DD-PBE0 on HSE06 geometries run on alpha-GaN, (Mn_Ga–Sn_Ga) defect complex, charge +1, spin 2, about C1 symmetry, nucleus: Ga with 4 N at 1.94 to 1.96 Å, 3.16 Å from the atom with the most spin (remark: the isotropic part lacks core polarization) finished: A_iso(⁶⁹Ga) = 17.2 MHz, ⁶⁹Ga anisotropic hyperfine parameter b (A∥ = a + 2b) = 1.24 MHz
PBEsol on HSE06 geometries run on β-Ga2O3, (C_O–Li_i) defect complex, charge 0, spin 1/2, on the O site with 4 Ga at a mean 2.01 Å, about C1 symmetry, nucleus: Ga with 5 O at 1.95 to 2.17 Å and 1 C at 2.05 Å, 2.05 Å from the atom with the most spin (remark: this charge is never the stable one; the isotropic part lacks core polarization) finished: A_iso(⁶⁹Ga) = 58.1 MHz, ⁶⁹Ga anisotropic hyperfine parameter b (A∥ = a + 2b) = 10.1 MHz
PBEsol on HSE06 geometries run on 3C-GaP, Li_Ga, charge -1, spin 1/2, about C3v symmetry, nucleus: Ga with 4 P at 2.33 to 2.38 Å, 6.01 Å from the atom with the most spin, mean of 3 alike (remark: rough, as it's sensitive to the k-mesh; the isotropic part lacks core polarization) finished: A_iso(⁶⁹Ga) = 3.70 MHz, ⁶⁹Ga anisotropic hyperfine parameter b (A∥ = a + 2b) = 3.56 MHz